Computed values

Pt4Tm3 (R-3, rhombohedral); r²SCAN; volume 19.5 Å³/atom
ordered Zr0.5Ti0.5 (Amm2, orthorhombic); r²SCAN; volume 20.4 Å³/atom
HfBeSi (P63/mmc); r²SCAN; volume 14.0 Å³/atom
ScB2C2 (P4/mbm, tetragonal); r²SCAN; volume 9.1 Å³/atom
BiPbS3Cl (C2/m, monoclinic); r²SCAN+rVV10; volume 24.8 Å³/atom
BiMn2Te (P4/nmm, tetragonal); r²SCAN; volume 29.1 Å³/atom
In4Hg2P5Se (Cm, monoclinic); r²SCAN+rVV10; volume 25.9 Å³/atom
ordered Cd0.5Zn0.5Br2 (I4_1cd, tetragonal); r²SCAN; volume 33.1 Å³/atom